Calculated properties

compound & symmetry & case & theory & remark & result \\
\hline
SrBa2Ge6 & Immm & - & GGA-PBEsol & - & θD from elastic constants 177.3 K \\
In4Al3GaS6Se2 & - & sheet & HSE06@PBE & doubtful & electron affinity χ 3.90 eV \\
Rh4Mo & I4/mmm & - & r²SCAN & - & lattice parameter a 2.708 Å; length of lattice vector c 19.18 Å; mass per unit volume 11.98 g/cm3; mean nearest-neighbor separation 2.680 Å; average nearest-neighbor distance around Mo (CN = 12) 2.703 Å \\
La2PtSe & P63/mmc & neutral Se vacancy, 32-atom cell, from the pure elements & r2SCAN+SOC & - & formation energy 4.60 eV \\
Rb3CrH6 & Fm-3m & neutral Rb vacancy (6-fold site), 40-atom cell & optB86b-vdW+SOC & - & total spin moment per cell 11 Bohr magnetons; largest on-site spin moment 2.740 Bohr magnetons; highest atom-resolved orbital moment mL in absolute value 0.270 Bohr magnetons \\
NbTiZr2N4 & P4mm & - & MACE-MPA-0 (machine-learned potential) & - & formation energy from the elements -1.53 eV per atom \\
PdW2 & P4/nmm & - & vdW-DF2 & - & computed electronic band gap 0.00 eV \\
Al2In4Sr3 & C2/m & - & GGA-PBEsol & - & near-Fermi-level density of states (DOS, window half-width ≈ 0.2 eV) 0.420 states/eV per atom; GH 26.89 GPa; Hill Young's modulus EH 65.74 GPa; νH 0.223; isotropic aggregate VP 3.838 km/s; polycrystalline transverse sound velocity 2.293 km/s \\